ordered Hf0.5Zr0.5Fe5 in Pmmm; r²SCAN; free-carrier plasma frequency 4.25 eV; Fermi velocity v_F (rms) 4.50 ×10⁵ m/s; interconnect figure of merit ρλ 13.5 ×10⁻¹⁶ Ω m²; minimum plasma frequency 3.89 eV; largest principal plasma frequency 4.73 eV; figure of merit ρλ along the optimal transport axis 10.5 ×10⁻¹⁶ Ω m²
Hf2Al3 in P4/m; r²SCAN; free-carrier plasma frequency 3.63 eV; Fermi velocity v_F (rms) 4.45 ×10⁵ m/s; interconnect figure of merit ρλ 17.7 ×10⁻¹⁶ Ω m²; minimum plasma frequency 3.35 eV; largest principal plasma frequency 3.77 eV; figure of merit ρλ along the optimal transport axis 17.5 ×10⁻¹⁶ Ω m²
Fe6ZnInN2 in R-3m; r²SCAN; free-carrier plasma frequency 2.20 eV; Fermi velocity v_F (rms) 1.74 ×10⁵ m/s; interconnect figure of merit ρλ 19.2 ×10⁻¹⁶ Ω m²; minimum plasma frequency 1.83 eV; largest principal plasma frequency 2.36 eV; figure of merit ρλ along the optimal transport axis 17.6 ×10⁻¹⁶ Ω m²
Hf2Ni3Cu4 in C2/m; r²SCAN; free-carrier plasma frequency 2.96 eV; Fermi velocity v_F (rms) 3.56 ×10⁵ m/s; interconnect figure of merit ρλ 21.2 ×10⁻¹⁶ Ω m²; minimum plasma frequency 2.67 eV; largest principal plasma frequency 3.40 eV; figure of merit ρλ along the optimal transport axis 16.4 ×10⁻¹⁶ Ω m²
Ni4Rh3Cu in I4/mmm; r²SCAN; free-carrier plasma frequency 4.89 eV; Fermi velocity v_F (rms) 3.78 ×10⁵ m/s; interconnect figure of merit ρλ 9.15 ×10⁻¹⁶ Ω m²; minimum plasma frequency 3.96 eV; largest principal plasma frequency 5.29 eV; figure of merit ρλ along the optimal transport axis 7.97 ×10⁻¹⁶ Ω m²
PtAu14In in Amm2; r²SCAN; free-carrier plasma frequency 5.81 eV; Fermi velocity v_F (rms) 8.99 ×10⁵ m/s; interconnect figure of merit ρλ 14.4 ×10⁻¹⁶ Ω m²; minimum plasma frequency 5.46 eV; largest principal plasma frequency 6.30 eV; figure of merit ρλ along the optimal transport axis 12.9 ×10⁻¹⁶ Ω m²
Rb2Au2Sn in C2/c; r²SCAN; free-carrier plasma frequency 2.45 eV; Fermi velocity v_F (rms) 5.92 ×10⁵ m/s; interconnect figure of merit ρλ 51.2 ×10⁻¹⁶ Ω m²; minimum plasma frequency 1.96 eV; largest principal plasma frequency 3.10 eV; figure of merit ρλ along the optimal transport axis 35.8 ×10⁻¹⁶ Ω m²
YHfNi2 in P4/mmm; r²SCAN; free-carrier plasma frequency 4.78 eV; Fermi velocity v_F (rms) 4.21 ×10⁵ m/s; interconnect figure of merit ρλ 9.79 ×10⁻¹⁶ Ω m²; minimum plasma frequency 3.87 eV; largest principal plasma frequency 5.18 eV; figure of merit ρλ along the optimal transport axis 8.61 ×10⁻¹⁶ Ω m²
Ti2Cu3Si in P63/mmc; r²SCAN; free-carrier plasma frequency 3.36 eV; Fermi velocity v_F (rms) 3.68 ×10⁵ m/s; interconnect figure of merit ρλ 16.7 ×10⁻¹⁶ Ω m²; minimum plasma frequency 3.10 eV; largest principal plasma frequency 3.82 eV; figure of merit ρλ along the optimal transport axis 12.7 ×10⁻¹⁶ Ω m²
Y3Ga12Al in P4/mmm; r²SCAN; free-carrier plasma frequency 5.31 eV; Fermi velocity v_F (rms) 7.63 ×10⁵ m/s; interconnect figure of merit ρλ 14.6 ×10⁻¹⁶ Ω m²; minimum plasma frequency 4.20 eV; largest principal plasma frequency 5.79 eV; figure of merit ρλ along the optimal transport axis 13.0 ×10⁻¹⁶ Ω m²
ScCu2Sn2 in I4/mmm; r²SCAN; free-carrier plasma frequency 4.19 eV; Fermi velocity v_F (rms) 6.94 ×10⁵ m/s; interconnect figure of merit ρλ 20.6 ×10⁻¹⁶ Ω m²; minimum plasma frequency 4.18 eV; largest principal plasma frequency 4.20 eV; figure of merit ρλ along the optimal transport axis 18.2 ×10⁻¹⁶ Ω m²
BaRhPd2Ga4 in R-3m; r²SCAN; free-carrier plasma frequency 4.64 eV; Fermi velocity v_F (rms) 6.02 ×10⁵ m/s; interconnect figure of merit ρλ 15.1 ×10⁻¹⁶ Ω m²; minimum plasma frequency 2.40 eV; largest principal plasma frequency 5.42 eV; figure of merit ρλ along the optimal transport axis 11.5 ×10⁻¹⁶ Ω m²
Sr2Pt4Sn3Si in P-4m2; r²SCAN; free-carrier plasma frequency 4.74 eV; Fermi velocity v_F (rms) 6.82 ×10⁵ m/s; interconnect figure of merit ρλ 15.4 ×10⁻¹⁶ Ω m²; minimum plasma frequency 2.85 eV; largest principal plasma frequency 5.44 eV; figure of merit ρλ along the optimal transport axis 11.4 ×10⁻¹⁶ Ω m²
Li5CmO5 in C2/m; r²SCAN; free-carrier plasma frequency 1.84 eV; Fermi velocity v_F (rms) 2.20 ×10⁵ m/s; interconnect figure of merit ρλ 49.4 ×10⁻¹⁶ Ω m²; minimum plasma frequency 0.38 eV; largest principal plasma frequency 3.01 eV; figure of merit ρλ along the optimal transport axis 25.9 ×10⁻¹⁶ Ω m²
La5PS4 in I4/mmm; r²SCAN+rVV10; free-carrier plasma frequency 4.84 eV; Fermi velocity v_F (rms) 7.08 ×10⁵ m/s; interconnect figure of merit ρλ 15.4 ×10⁻¹⁶ Ω m²; minimum plasma frequency 4.41 eV; largest principal plasma frequency 5.04 eV; figure of merit ρλ along the optimal transport axis 14.1 ×10⁻¹⁶ Ω m²
CaCo4Ga8 in I4/mmm; r²SCAN; free-carrier plasma frequency 2.73 eV; Fermi velocity v_F (rms) 3.42 ×10⁵ m/s; interconnect figure of merit ρλ 24.1 ×10⁻¹⁶ Ω m²; minimum plasma frequency 2.51 eV; largest principal plasma frequency 2.83 eV; figure of merit ρλ along the optimal transport axis 23.4 ×10⁻¹⁶ Ω m²
WAlGe in Fdd2; r²SCAN; free-carrier plasma frequency 3.57 eV; Fermi velocity v_F (rms) 4.05 ×10⁵ m/s; interconnect figure of merit ρλ 16.2 ×10⁻¹⁶ Ω m²; minimum plasma frequency 3.42 eV; largest principal plasma frequency 3.67 eV; figure of merit ρλ along the optimal transport axis 15.3 ×10⁻¹⁶ Ω m²
CuRu2(P2O7)2 in P-1; r²SCAN; free-carrier plasma frequency 0.67 eV; Fermi velocity v_F (rms) 1.13 ×10⁵ m/s; interconnect figure of merit ρλ 130 ×10⁻¹⁶ Ω m²; minimum plasma frequency 0.34 eV; largest principal plasma frequency 1.00 eV; figure of merit ρλ along the optimal transport axis 64.1 ×10⁻¹⁶ Ω m²
NaRe2O2Cl6 in Immm; r²SCAN+rVV10; free-carrier plasma frequency 3.44 eV; Fermi velocity v_F (rms) 6.67 ×10⁵ m/s; interconnect figure of merit ρλ 28.3 ×10⁻¹⁶ Ω m²; minimum plasma frequency 0.10 eV; largest principal plasma frequency 5.95 eV; figure of merit ρλ along the optimal transport axis 9.45 ×10⁻¹⁶ Ω m²
BaAg3Sb2 in P-3m1; r²SCAN+rVV10; free-carrier plasma frequency 3.31 eV; Fermi velocity v_F (rms) 4.51 ×10⁵ m/s; interconnect figure of merit ρλ 21.9 ×10⁻¹⁶ Ω m²; minimum plasma frequency 2.83 eV; largest principal plasma frequency 3.52 eV; figure of merit ρλ along the optimal transport axis 20.1 ×10⁻¹⁶ Ω m²
L21 Ru2FeSn; r²SCAN; free-carrier plasma frequency 4.82 eV; Fermi velocity v_F (rms) 5.27 ×10⁵ m/s; interconnect figure of merit ρλ 12.9 ×10⁻¹⁶ Ω m²; transport spin polarisation 63 %
Ni9Al2Sn in P4/mmm; r²SCAN; free-carrier plasma frequency 3.17 eV; Fermi velocity v_F (rms) 2.73 ×10⁵ m/s; interconnect figure of merit ρλ 17.0 ×10⁻¹⁶ Ω m²; minimum plasma frequency 2.84 eV; largest principal plasma frequency 3.32 eV; figure of merit ρλ along the optimal transport axis 15.8 ×10⁻¹⁶ Ω m²
CaLa3Ru in Pm-3m; r²SCAN; free-carrier plasma frequency 2.88 eV; Fermi velocity v_F (rms) 3.82 ×10⁵ m/s; interconnect figure of merit ρλ 24.5 ×10⁻¹⁶ Ω m²
Pb2Sn3Se6 in C2/m; r²SCAN+rVV10; free-carrier plasma frequency 0.91 eV; Fermi velocity v_F (rms) 2.50 ×10⁵ m/s; interconnect figure of merit ρλ 158 ×10⁻¹⁶ Ω m²; minimum plasma frequency 0.81 eV; largest principal plasma frequency 0.95 eV; figure of merit ρλ along the optimal transport axis 141 ×10⁻¹⁶ Ω m²